Simulation summary

Q: What does LDA give for beta-CSi (remark: doubtful: it includes the strain energy of another functional's geometry)?
A: The energy relative to the P63mc (form 1) structure is -0.59 meV/atom.